[r²SCAN] ordered In₀.₅Al₀.₅P (P4̄m2), Cu_Al: distance from the Cu atom to its nearest neighbour, P (charge +1) = 2.30 Å, displacement of the Cu atom from the lattice site (charge +1) = 0.02 Å, distance from the Cu atom to its nearest neighbour, P (charge 0) = 2.29 Å, displacement of the Cu atom from the lattice site (charge 0) = 0.08 Å, distance from the Cu atom to its nearest neighbour, P (charge -1) = 2.32 Å, displacement of the Cu atom from the lattice site (charge -1) = 0.01 Å